Computed values

At the PET-OMat-S (machine-learned potential) level, In₅NP₃As in Cc, no. 9 (42% unlike-species pairs, Cc ordering) shows an E − E(Cm ordering) of -2.166 meV per atom. According to PBE, Al₂GaP₃ in Cmc2₁, no. 36 (33% unlike-species pairs, Cmc21 ordering) has an E − E(Cm ordering) of -0.505 meV per atom. At the PET-OMat-S (machine-learned potential) level, ordered HgS₀.₅Se₀.₅ in Pmn2₁, no. 31 shows an E − E(Cm ordering) of -0.573 meV per atom.